DFT results

Compound; Space group; System; Method; Remark; Result
hydrolytic Si–N scission by the acid H3O⁺(aq) in a Si(OH)3-NHSiH3 cluster representing silicon nitride; -; no extra explicit waters, [etchant] = 1 mol/L, by an associative mechanism; ωB97M-V/SMD//B3LYP-D4; "this method missed its lab check; with so few waters the barrier may be far off; ωB97M-V's Si-N barriers are far below those from measured etch rates"; "gas-phase electronic contribution to the activation free energy at 25 °C 72.9 kJ/mol; ΔΔG‡_solv (continuum model, 25 °C) -19.5 kJ/mol; zero-point energy contribution to the Gibbs free energy of activation at 25 °C -3.5 kJ/mol; ΔH‡_thermal (25 °C, excl. ZPE) -1.8 kJ/mol; entropic contribution (−TΔS‡) to the Gibbs free energy of activation at 25 °C 4.7 kJ/mol"
amorphous mixed oxide of indium, gallium and zinc in the atomic proportions 1:1:2; -; "In atom (bonded to 5 O; 3.69 Å from the defect) at interstitial H (charge -1; as H on metal; nearest metals Ga at 1.7 Å, Zn at 2.2 Å, In at 2.2 Å, Zn at 2.8 Å and In at 3.1 Å)"; LAK on r2SCAN geometries; "such values missed their lab check, which had only other elements; a learned potential made the glass; usually not the lowest form at this charge"; ¹¹⁵In NQCC (C_Q) 266 MHz
amorphous mixed oxide of indium, gallium and zinc in the atomic proportions 2:3:1; -; "O atom (bonded to 2 In and 1 Ga; 3.35 Å from the defect) at an O vacancy (charge +2; the missing O was bonded to 1 In and 2 Ga; nearest metals Ga at 1.9 Å, Ga at 2.3 Å, In at 2.5 Å, In at 3.0 Å and Ga at 3.2 Å)"; DFT (r2SCAN); "not checked against measurements; a learned potential made the glass; without the cell's charged background, about 0.2 eV higher per unit of positive charge; with the core hole its sign may differ"; "initial-state O 1s core-level shift (CLS) from the mean O binding energy in the defect-free film -0.51 eV; initial-state oxygen 1s core-electron binding energy minus that of the same atom without the defect -0.21 eV"
OsAl; Pm-3m; Ca migration by the vacancy mechanism, on Os's site, paired with a vacancy of Os; optB86b-vdW on r2SCAN geometries; not checked against measurements; solute–vacancy binding enthalpy at 0 K (positive when the pair is bound) 0.35 eV
reaction CO* → C* + O* on Mo(110) precovered with 2.3 acac per nm²; -; 1.75 nm² cell, acac: acetylacetonate; rev-vdW-DF2; "this method missed its lab check on clean surfaces' barriers; the layer has a lower arrangement that the search missed"; "barrier height from the adsorbed reactant to the transition state 0.80 eV; Ea of the reverse step, with the products adsorbed apart as the reference 2.63 eV"
hydroxylated anatase TiO2(001) surface (4.7 terminal OH/nm²); -; Mo atom (bonded to O and 4 Cl, and to O of the surface) of intact adsorbed MoOCl4, adsorbed at a surface density of 0.78 × 10¹⁴ per cm²; r2SCAN+rVV10; the real surface's full reconstruction is left out; "internuclear distance of the molybdenum-oxygen bond 1.65 angstrom; minimum Mo–Cl bond length 2.30 angstrom; distance from Mo to its farthest bonded Cl neighbor 2.34 angstrom; Mo–O bond length to the surface 2.35 angstrom; height above the topmost non-hydrogen atom of the adsorbate-free surface 2.4 angstrom"
Si0.5Ge0.5(100), with OH on each dimer's Si and H on its Ge, on alternate sides of the row; -; band of the bend of GeH bonded to three Si (2 modes per cell) at the reacting site after the step O-H* + SiMe3(NMe2) → O-SiMe3* + HNMe2, 1.2 nm² cell; r2SCAN+rVV10; "one random arrangement of the alloy; the product may have lower forms"; "intensity-weighted ⟨ν̃_harm⟩ 560 cm-1; harmonic wavenumber ν̃ of the deuterated analogue (D instead of H) 402 cm-1"
β-phase Si3N4 (0001) surface with areal densities of 6.0 NH2/nm² and 6.0 NH/nm²; -; "band of the symmetric N-H stretch of weakly hydrogen-bonded NH2 bonded to Hf and Si (the lower in wavenumber of 2 such; one mode per cell) at the reacting site after the step N-HfCl2(NH2)* + NH3 → N-HfCl(NH2)2* + HCl (earlier: HfCl4 binds at N-H and loses Cl as HCl, then NH3 replaces the grafted group's Cl with NH2, releasing HCl), in-plane cell area of 1.5 nm²"; DFT (PBEsol); "not checked against measurements; the product may have lower forms; rough, from few k-points"; total in-plane IR intensity per cell (both components added) 24 km/mol
hexagonal La2O3; P-3m1, no. 164; O-site C, total spin moment of 0 μB in the +4 charge state and 1 μB in the +3 charge state, with a metastable structure in the +4 charge state; DD-r2SCAN; "one charge is never the lowest (negative U); such values missed their lab check"; "relaxation energy in charge state +4, from the equilibrium geometry of charge state +3 1.38 eV; Huang–Rhys S of the final charge state +4 after a vertical transition at the geometry of charge state +3 41; effective phonon frequency ħΩ for charge state +4 in the +4/+3 configuration coordinate diagram 30 meV; relaxation energy in charge state +3, from the equilibrium geometry of charge state +4 1.32 eV; Huang–Rhys S of the final charge state +3 after a vertical transition at the geometry of charge state +4 42; effective phonon frequency ħΩ for charge state +3 in the +4/+3 configuration coordinate diagram 27 meV"
AlAs; -; He diffusing interstitially, path: the lowest for long-range travel, charge 0; DFT (r2SCAN); not checked against measurements; "lowest principal component of the activation elastic dipole tensor, transition state minus the orientation average of the ground state (positive if the crystal expands) -2.1 eV; ΔP2 (ΔP1 ≤ ΔP2 ≤ ΔP3), principal values of the saddle-point elastic dipole minus the orientation-averaged ground-state dipole, positive = expansive 3.0 eV; maximum eigenvalue of the elastic dipole difference P_saddle − ⟨Pgs⟩, with ⟨ ⟩ the average over orientations (positive = expansive) 3.0 eV"
unsupported (100) nanosheet comprising 6 cationic layers of orthorhombic Pca21-ZrO2; -; polar axis c, 1×2 cell, bare, doped with 1 Ta for Zr and 1 N for O per 51 Å² cell, dopants in the middle layers; r2SCAN on r2SCAN+rVV10 geometries; "not checked against measurements; the doped film is only metastable"; "E_sol (monoclinic TaON consumed, monoclinic ZrO2 released) 0.483 eV per Ta; unsigned change in vacuum-level step relative to the undoped film 0.03 eV"
SiH3(NMe2) adsorbed on bare amorphous HfO2; -; coverage 0.84 × 10¹⁴ cm⁻², molecular state; r2SCAN+rVV10; "not checked against measurements; one small patch, and a learned potential made the glass"; E_ads (negative for stable adsorption) -2.15 eV